Computed values

compound & symmetry & system & functional & E_vac − E_VBM [eV] & measured \\
\hline
orthorhombic GaIn2P3 & Imm2 & (100) surface, 8.1-Å-thick slab & GGA-PBEsol & 5.3 & - \\
rhombohedral Ge3Si & R3m & (11-20) surface, 4.0 Å slab, dangling bonds saturated with H & GGA-PBE & 4.8 & - \\
trigonal Zn2SeTe & P3m1 & (11-20) surface, 6.1-Å-thick slab & PW91 & 5.6 & - \\
ZrHfO4 & - & (001)-oriented film, approximately 8 Å in thickness, {101}-oriented in the parent tetragonal frame, sulfur in place of the outermost oxygen & RPBE & 6.8 & - \\
trigonal ZnMgO2 & P3m1 & (11-20) surface, 8.2-Å-thick slab & GGA-PBEsol & 5.8 & - \\
trigonal Ga3AsSb2 & P3m1 & (11-20) surface, 8.5-Å-thick slab & GGA-PBEsol & 4.7 & - \\
tetragonal GeSe2 & I-42d & (110) surface, 8.6-Å-thick slab & GGA-PBE & 6.1 & - \\
orthorhombic Hg2SSe & Pmc21 & (110) surface, 11.0-Å-thick slab & revPBE & 5.3 & - \\
orthorhombic Zn5SSe3Te & Imm2 & (010) surface, 6.0-Å-thick slab & GGA-PBEsol & 5.2 & - \\
rock-salt PbTe & - & (110) surface, 11.6-Å-thick slab & revPBE & 4.5 & PbTe (Fm-3m): ionisation energy 5 eV (sum of gap and electron affinity) \\
alpha-PbF2 & - & (010) surface, 9.6-Å-thick slab & LAK & 6.3 & - \\
trigonal Ga5InP3As3 & P31m & (10-10) surface, 6.0-Å-thick slab & HSE06@PBE & 5.9 & - \\
AlAs & - & (110)-oriented film, ~8 Å thick, outermost As replaced by P & rVV10 & 5.6 & - \\
rhombohedral MgHgTe2 & R3m & (11-20) surface, 9.2-Å-thick slab & GGA-PBEsol & 5.4 & - \\
CdCl2-type CdBr2 & - & atomically thin sheet, 3L & r2SCAN+D3(BJ) & 7.6 & - \\
BaHfN2 & R3m & (11-20) surface, 7.3 Å film & GGA-PBE & 2.9 & - \\